Computed values

Formula  Space group  System  Method  Remark  Average electron effective mass [mₑ]
rhombohedral MgGeSi₂O₆  R3, #146  -  LDA+U  -  1.07
bayerite H3AlO3  P21/c  -  PBE+D3  -  0.43
Mo₂SSe₃  -  2D sheet  GFN1-xTB (tight binding)  -  0.58
trigonal InGaN₂  P3m1, #156  +1% strain along [0001], no Poisson relaxation  revPBE  doubtful: the gap is so narrow that the bands may be inverted  0.05